First-principles data

The reaction O-H* + Hf(NMe2)4 → O-Hf(NMe2)3* + HNMe2 (Hf(NMe2)4 = tetrakis(dimethylamido)hafnium) on aminated (001) surface of monoclinic HfO2 with bridging NH2 and OH densities of 3.8 and 3.8 nm⁻², respectively (1.06 nm² surface unit cell, gas-phase pressure of 10 Pa) was studied in transition-state theory on rev-vdW-DF2//r2SCAN+rVV10 (remark: this method missed its lab check on sticking probabilities; a lower path may exist; crowded by its periodic images; the slab has a lower form), where its Arrhenius Ea of the reaction from the adsorbed state at 250 °C equals 0.12 eV, its log10 of the first-order rate constant for reaction of the adsorbed species, in s⁻¹, at 250 °C equals 12.8, its log10(k_rev/s⁻¹) at 250 °C equals 11.5 and its base-10 logarithm of the reactive sticking coefficient, 250 °C equals -3.1.
The reaction O-[C6H11]* + MoO2Cl2 → O-MoOCl2(O[C6H11])* at a full inhibitor layer of 3-hexyne (bound by hexyne + H* → C6H11*; 2.8 per nm²), less one molecule per cell, on wurtzite-structure (B4) CoO(0001) with 5.7 bridging OH per nm², standing in for the native oxide of cobalt (1.40 nm² surface unit cell, gas-phase pressure of 10 Pa) was studied in transition-state theory on rev-vdW-DF2//r2SCAN+rVV10 (remark: not checked against measurements; an unconfirmed saddle; its electronic state is in doubt; other bonds change too; the product can fall back, so it assumes a further step that takes 1 s; this method nearly closes the oxide's gap; with estimated vibrations), where its log10(r_net / s⁻¹) per site at 250 °C, competing reactions neglected equals -5.4, its log10(r_net / s⁻¹) per site at 400 °C, competing reactions neglected equals -3.2 and its log10(r_net / s⁻¹) per site at 550 °C, competing reactions neglected equals -4.3.
Within transition-state theory on optB88-vdW//r2SCAN+rVV10, the reaction [C2H4S2]H* + HfCl4 → [C2H4S2]HfCl3* + HCl at a full inhibitor layer of 1,2-ethanedithiol (bound by ethanedithiol → C2H5S2* + ½ H2; 6.1 per nm²), less one molecule per cell, on bare (111) face of copper (1.48 nm² surface unit cell, gas-phase pressure of 10 Pa) (remark: not checked against measurements; from a constrained structure, not a true saddle; the products lie above the transition state; the reference layer relaxed to a lower form; with estimated vibrations) is found to have an Arrhenius Ea of the reaction from the adsorbed state at 250 °C of 0.93 eV, a log10 of the first-order rate constant for reaction of the adsorbed species, in s⁻¹, at 250 °C of 4.1 and a base-10 logarithm of the reactive sticking coefficient, 250 °C of -3.5.
The reaction C4H10O3P* → C4H10O2P* + O* at a full inhibitor layer of butylphosphonic acid (bound by BuPO3H2 → PC4H10O3* + ½ H2; 5.4 per nm²) on bare (0001) face of cobalt (1.47 nm² of surface per supercell) was studied in transition-state theory on rev-vdW-DF2//r2SCAN+rVV10 (remark: r2SCAN+rVV10 missed its lab check on layers' densities and losses; with estimated vibrations), where its Arrhenius parameter Ea for the forward rate constant at 250 °C equals 1.43 eV, its log10 of the forward reaction rate constant in s⁻¹, T = 250 °C equals -0.4 and its log10 of the site-normalised forward rate (s⁻¹) at 250 °C, reverse step neglected equals -0.4.
Within r2SCAN+rVV10, the reaction Hf(NMe2)4 → C8H23HfN4* + H* (by C-H scission, on the surface's metal atoms; Hf(NMe2)4 = tetrakis(dimethylamido)hafnium) at a full inhibitor layer of aniline (bound by aniline → C6H6N* + ½ H2; 3.9 per nm²), less one molecule per cell, on uncovered cubic TaN(100) in a distorted form (1.54 nm² of surface per supercell) (remark: not checked against measurements; its electronic state is in doubt; the ideal slab's distortion is peculiar to this cell) is found to have a reaction energy from the separated reactants to the adsorbed products of -2.15 eV.
The reaction Mo(CO)6 → Mo(CO)5* + CO* at a full inhibitor layer of pyridine (bound by pyridine → C5H4N* + ½ H2; 4.5 per nm²), less one molecule per cell, on pristine TiN(100) (1.78 nm² surface unit cell, gas-phase pressure of 10 Pa) was studied in transition-state theory on r2SCAN+rVV10 (remark: not checked against measurements; its electronic state is in doubt; the product can fall back, so it assumes a further step that takes 1 s; with estimated vibrations), where its log10(r_net / s⁻¹) per site at 150 °C, competing reactions neglected equals -12.7, its log10(r_net / s⁻¹) per site at 250 °C, competing reactions neglected equals -13.3 and its log10(r_net / s⁻¹) per site at 350 °C, competing reactions neglected equals -13.7.
The reaction Ru(EtCp)2 → C14H17Ru* + H* (by C-H scission; Ru(EtCp)2 = bis(ethylcyclopentadienyl)ruthenium) at a full inhibitor layer of aniline (bound by aniline + OH* → C6H6N* + H2O; 2.7 per nm²), less one molecule per cell, on amorphous MoO3 with 4.1 OH per nm² (a model of molybdenum's native oxide) (1.46 nm² cell, gas at 10 Pa) was studied in transition-state theory on HSE06-D3(BJ)//r2SCAN+rVV10 (remark: not checked against measurements; from a constrained structure, not a true saddle; one patch of a glass that a learned potential made; with estimated vibrations), where its log10 of the first-order rate constant for reaction of the adsorbed species, in s⁻¹, at 250 °C equals 0.5.
Tetrakis(ethylmethylamido)hafnium adsorbed on a full inhibitor layer of aniline (bound by aniline → C6H6N* + ½ H2; 2.7 per nm²), less one molecule per cell, on bare (110) face of tungsten (1.48 nm² surface unit cell, gas-phase pressure of 10 Pa) was studied in transition-state theory on optB88-vdW//r2SCAN+rVV10 (remark: not checked against measurements; with estimated vibrations), where its log10 θeq of the intact molecule at 250 °C, neglecting reactions equals -4.0.